r2SCAN+rVV10 with HSE06 band edges predicts that a Rb2O(100) [Fm-3m]/AlGa3N4(010) [Cm] [wurtzite (11-20)] heterostructure has a valence-band edge of Rb2O above that of AlGa3N4 of 2.73 eV and a conduction-band edge of Rb2O above that of AlGa3N4 of 1.74 eV.

r2SCAN+rVV10 predicts that Nb(110) [Im-3m] deposited on Bi2O2Se(101) [I4/mmm] (remark: this method failed a lab check: work of separation) has an interfacial work of separation of 3.30 J m-2.

r2SCAN+rVV10 gives P-3m1 La2O3(0001) on Fm-3m Ir(110) (remark: this method missed its lab check) a static relative permittivity of the film normal to the interface of 25.3.

r2SCAN with HSE06 band edges gives PdSn4 on SiGe(110) (remark: this method failed its lab check) an n-type SBH of 0.82 eV and a p-type SBH of 0.21 eV.